Simulation summary

Q: What does DFT (r2SCAN) give for K$_{2}$Sr$_{8}$Si$_{3}$S$_{5}$ [Fmm2] (at p = 1 GPa)?
A: The calculated energy band gap is 0.00 eV.

Q: What does SevenNet-l3i5 (machine-learned potential) give for MoZr2N3 [P-3m1]?
A: The shear modulus (VRH average) is 69.27 GPa, the Young's modulus (Voigt–Reuss–Hill average) is 191.9 GPa, the C11 is 384.7 GPa, the C12 is 234.5 GPa, the C13 is 242.3 GPa and the C33 is 315.6 GPa.